{"compound": "Zr3Nb2BeSi3", "space_group": "P63/mcm", "method": "r2SCAN meta-GGA", "ΔEf [eV atom⁻¹]": -0.73}
{"compound": "Li2Be(CN2)2", "space_group": "Ccce", "method": "HSE06 hybrid DFT", "calculated direct band gap [eV]": 5.69, "mass density [g/cm³]": 1.72, "decomposition energy ΔEd (compound minus competing phases) [meV per atom]": 5}
{"compound": "NaTi2CO2", "space_group": "P-3m1", "method": "r2SCAN+rVV10, from the optical spectrum", "plasma frequency ωp of the free electrons [eV]": 4.03}
{"compound": "La2Te2S", "space_group": "Cmc21", "method": "r2SCAN+rVV10", "net spin moment [μB/atom]": 0.00}
{"compound": "lanthanum platinum germanide (LaPtGe)", "space_group": "I41md", "method": "r2SCAN with spin-orbit coupling", "r2SCAN mean spin splitting at EF [meV]": 144}
{"compound": "lithium copper vanadium selenide (LiCu2VSe4)", "space_group": "P-42m", "method": "r2SCAN meta-GGA", "ΔEf [eV atom⁻¹]": -0.76}
{"compound": "thorium cadmium nitride (Th3CdN)", "space_group": "Pm-3m", "method": "DFT (PBEsol)", "mass density [g/cm³]": 11.33, "DOS at the Fermi level [per eV per atom]": 0.98}
{"compound": "BaMgNi4P4", "space_group": "P4/mmm", "method": "r2SCAN meta-GGA", "α_sol (flat surface) [%]": 45, "negative of the ratio of the real to the imaginary part of the permittivity at 800 nm": 0.83, "optical reflectivity at a wavelength of 800 nm [%]": 62, "daylight transmittance at a film thickness of 10 nm [%]": 50, "ΔR between polarizations at 800 nm [points]": 13}
{"compound": "Ir-Fe-Al compound Ir2FeAl", "space_group": "Fm-3m", "method": "r2SCAN meta-GGA", "transport spin polarization (negative if minority spins dominate) [%]": 73, "smallest principal plasma frequency [eV]": 4.46, "largest plasma energy ħω_p along any direction [eV]": 4.46, "resistivity scaling figure of merit ρ0 × λ [10⁻¹⁶ Ω m²]": 17.3, "ρ0λ along the optimal transport axis [10⁻¹⁶ Ω m²]": 17.3, "ρλ along the worst axis [10⁻¹⁶ Ω m²]": 17.3}
{"compound": "ScSn3", "space_group": "Cmcm", "method": "r2SCAN meta-GGA", "α_sol (flat surface) [%]": 31, "negative of the ratio of the real to the imaginary part of the permittivity at 633 nm": 0.41, "optical reflectivity at a wavelength of 633 nm [%]": 69, "daylight transmittance at a film thickness of 10 nm [%]": 17, "ΔR between polarizations at 633 nm [points]": 2, "plasma frequency anisotropy ωp,mid/ωp,max along the principal axes": 1}
{"compound": "niobium tin carbide MAX phase", "space_group": "P63/mmc", "method": "r2SCAN meta-GGA", "mass density [g/cm³]": 8.25, "DOS at the Fermi level [per eV per atom]": 0.40, "experimental value": "density 8.4 g/cm³"}
{"compound": "ordered W0.5Mo0.5O3", "space_group": "Pc", "method": "r2SCAN+rVV10", "lowest optical phonon frequency [cm^-1]": 57, "max. Gamma-point phonon frequency (incl. LO/TO splitting) [cm^-1]": 1054}
{"compound": "ordered Ge0.5Si0.5", "space_group": "Pmma", "system": "temperature: 300", "method": "Boltzmann equation in PET-MAD, on a structure that the potential relaxed and DFT didn't", "κC/(κP + κC) at 300 K (phonon BTE, ML potential) [%]": 0.0, "fractional four-phonon scattering rate Γ4/Γ_tot of heat-carrying phonons at 300 K from the Boltzmann transport equation (BTE) using an ML interatomic potential [%]": 6, "thermal-conductivity-weighted median phonon mean free path at 300 K from the BTE with a machine-learning interatomic potential [nm]": 353.5}
{"compound": "Ca2CuZn2P3", "space_group": "P63/mmc", "method": "r2SCAN+rVV10", "mass density [g/cm³]": 4.12, "E_coh [eV atom⁻¹]": 3.73}
{"compound": "calcium tantalum vanadium oxide (CaTaVO6)", "space_group": "Cm", "method": "r2SCAN+rVV10", "mean atomic volume [A^3/atom]": 12.8}
{"compound": "Li2PdPt", "space_group": "P-6m2", "method": "r2SCAN meta-GGA", "energy width of the hyperbolic regime [eV]": 1.50, "chroma C*": 3, "CIELAB b*": 3, "smallest eigenvalue of the plasma frequency tensor [eV]": 3.15, "α_sol (flat surface) [%]": 38, "optical reflectivity at a wavelength of 633 nm [%]": 58}